Computed values

We ran GGA-PBE on rhombohedral zinc scandium aluminum oxide Zn2ScAl3O8 in R-3m and found that its electron effective mass is 0.33 m_e.
When rhombohedral ruthenium iridium oxide RuIr3O8 in R-3 (biaxial ε∥ = -2.4%, (0001) plane) is calculated with AM05, the volume is 9 Å³/atom.
When orthorhombic CdZn3S2Te2 in Cmm2 (under uniaxial strain of +1% in the [001] direction) is calculated with r²SCAN, the volume is 25 Å³/atom.
When monoclinic magnesium zinc oxide MgZnO2 in Cm (biaxial ε∥ = -1.5%, (001) plane) is calculated with PBE+D3(BJ), the electron effective mass is 0.26 m_e.
When tetragonal lead niobium tin oxide Pb2NbSnO6 in P4/mmm is calculated with r²SCAN, the density of states within about 0.2 eV of the Fermi level is 0.379 states/eV per atom.
We ran r²SCAN on monoclinic indium gallium aluminum antimonide InGa2Al3Sb6 in Pm and found that its volume is 30 Å³/atom.
We ran GGA-PBE on orthorhombic barium lead titanium oxide BaPbTi2O6 in Pmm2 (biaxial ε∥ = -1.6%, (010) plane) (remark: doubtful: it relaxed to a cell whose proportions differ from the given one's by over 8%) and found that its electron effective mass is 0.81 m_e.
When cubic ruthenium iron silicide Ru2FeSi in Fm-3m is calculated with GGA-PBE (remark: doubtful), the density of states within about 0.2 eV of the Fermi level is 0.659 states/eV per atom.
We ran GGA-PBEsol on orthorhombic SnGeSi2O8 in Cmm2 and found that its formation energy is -2.1 eV/atom.
When tetragonal ScSi2NbO8 in I-4m2 is calculated with MACE-MPA-0+D3(BJ) (machine-learned potential), the lowest optical phonon at the zone centre (negative if imaginary) is 133.2 cm⁻¹.
When cubic perovskite cesium cadmium fluoride in Pm-3m (biaxial ε∥ = +2%, (111) plane) is calculated with GGA-PBE, the calculated band gap is 3.2 eV.
When TaHfCN in R3m is calculated with LDA, the density of states within about 0.2 eV of the Fermi level is 0.291 states/eV per atom and the mean Fermi velocity is 7.738 10⁵ m/s.